Simulation summary

Q: What does r2SCAN give for a Zn atom (neighbours O at 1.95, 2.01 and 2.02 Å; H at 1.68 Å; nearest metal Zn at 2.67 Å; 1.68 Å from the defect) at interstitial H (charge -1; as H on metal; nearest metals Zn at 1.7 Å, Zn at 1.9 Å, Zn at 2.5 Å, Zn at 2.8 Å and Zn at 3.1 Å) in amorphous In-Ga-Zn oxide (In:Ga:Zn = 2:1:3) (remark: such values missed their lab check; a learned potential made the glass; usually not the lowest form at this charge; includes a lasting rearrangement of the glass)?
A: The ⁶⁷Zn quadrupolar coupling constant C_Q is 17.2 MHz and the electric field gradient asymmetry parameter is 0.54.

Q: What does LAK on r2SCAN geometries give for a Zn atom (with a share of the trapped electrons; neighbours O at 1.94, 1.95 and 2.03 Å; nearest metal In at 2.50 Å; 3.86 Å from the defect) at an O vacancy holding one H (charge -1; as H on metal; the missing O was bonded to 3 In and 1 Zn; nearest metals Zn at 1.7 Å, In at 1.9 Å, In at 2.7 Å, Zn at 3.1 Å and In at 3.2 Å) in a-InGaZnO (In:Ga:Zn = 5:1:6) (remark: such values missed their lab check; a learned potential made the glass; metals trap two of the electrons, and in HSE06 such forms are almost never as stable as charge +1)?
A: The ⁶⁷Zn quadrupolar coupling constant C_Q is 10.6 MHz and the electric field gradient asymmetry parameter is 0.83.

Q: What does HSE06 on r2SCAN geometries give for a Zn atom (neighbours O at 1.90, 1.92, 2.04 and 2.20 Å; nearest metal Zn at 2.90 Å; 3.39 Å from the defect) at an O vacancy (charge +2; the missing O was bonded to 1 In, 2 Ga and 1 Zn; nearest metals Ga at 2.1 Å, Ga at 2.3 Å, In at 2.7 Å, Ga at 3.0 Å and Zn at 3.0 Å) in a-InGaZnO (In:Ga:Zn = 2:1:1) (remark: such values missed their lab check; a learned potential made the glass; includes a lasting rearrangement of the glass)?
A: The ⁶⁷Zn quadrupolar coupling constant C_Q is -38.2 MHz and the electric field gradient asymmetry parameter is 0.32.

Task: estimate the LAK on r2SCAN geometries result for a Zn atom (bonded to 5 O; 2.53 Å from the defect) at interstitial H (charge +1; as a hydroxyl; nearest metals Zn at 2.5 Å, Zn at 2.6 Å, In at 2.8 Å, In at 2.8 Å and In at 3.2 Å) in a-InGaZnO (In:Ga:Zn = 2:1:2) (remark: such values missed their lab check; a learned potential made the glass; includes a lasting rearrangement of the glass).
Answer: ⁶⁷Zn quadrupolar coupling constant C_Q -13.3 MHz